| Compound | Symmetry | Case | Functional | Remark | Result |
|---|---|---|---|---|---|
| tetragonal Cd₂TeSe | P4̄m2 | - | r2SCAN with spin-orbit coupling | - | spin-orbit split-off energy Δ_SO (r2SCAN) 0.625 eV; spin splitting at the top of the valence band with the r2SCAN meta-GGA 0.000 meV; VBM k-linear spin-splitting strength (r2SCAN+SOC) 0.01 eV Å; Rashba-like share of the spin pattern at the top of the valence band (r2SCAN meta-GGA) 0.00 %; spin splitting at the bottom of the conduction band with the r2SCAN meta-GGA 0.000 meV |
| (0001) rhombohedral Ti₃CuS₆ surface | R3̄ | - | DFT (r2SCAN) | - | surface energy 0.32 J/m^2 |
| trigonal BiMg₄CaSrSb₃ | P3m1 | - | hybrid DFT (HSE06) | - | theoretical E_g 1.39 eV |
| trigonal Mo₂Al₂BiSmO₁₂ | P3̄ | - | r2SCAN+U | 4f moments left out | magnetic moment per atom 0.00 μB per atom |
| (011̄3) trigonal Zn₃SbTe₂ surface | P3m1 | - | r2SCAN+rVV10 | - | surface energy 0.47 J/m^2 |
| rhombohedral Pb₂SrGe₂O₇ | R3̄c | - | DFT (r2SCAN) | - | shear modulus 26 GPa; tensile modulus 65 GPa |
| Mg3MoO2N2 | P63/mmc | - | DFT (r2SCAN) | - | crystallographic density D_x 5.06 g cm⁻³; energy relative to competing phases 4 meV atom⁻¹; cohesion energy 5.28 eV per atom |
| tetragonal CeCmO₄ | P4/nmm | - | DFT (r2SCAN) | - | shear modulus 53 GPa; tensile modulus 145 GPa |
| hexagonal Os₄MoB₅ | P6̄m2 | - | DFT (r2SCAN) | - | crystallographic density D_x 14.43 g cm⁻³; energy relative to competing phases 78 meV atom⁻¹; cohesion energy 7.14 eV per atom; electronic density of states at the Fermi level N(E_F) 0.22 per eV per atom |
| ZrMnCo4Ga2 | R-3m | - | DFT (r2SCAN) | - | K_0 180 GPa |
| orthorhombic AlNbHf₂ | Cmcm | - | r2SCAN, at 300 K with vibrations | - | equilibrium volume at 300 K (r2SCAN + phonons) 19.44 Å³ per atom |
| monoclinic ScLaSi₂O₄N₂ | C2/c | temperature: 300 | Boltzmann equation in PET-MAD, on a structure that the potential relaxed and DFT didn't | - | mean phonon thermal conductivity κ_ph at 300 K from the Peierls-Boltzmann equation with a learned interatomic potential 7.04 W m-1 K-1; κ_ph at 300 K along the most thermally conductive direction, from the BTE using a machine learning potential (MLP) 8.74 W m-1 K-1; phonon thermal conductivity κ_ph in the direction where it is lowest, from the Boltzmann equation with an ML potential at 300 K 6.08 W m-1 K-1; ratio of κ_L along the most conductive direction to that along the least conductive at 300 K (Boltzmann transport, ML interatomic potential) 1.44; directionally averaged lattice thermal conductivity κ_L of the isotopically pure crystal at 300 K from the phonon BTE with an ML potential 7.05 W m-1 K-1; average phonon linewidth-to-frequency ratio at 300 K from the Boltzmann transport equation with a machine-learned interatomic potential 1.35 % |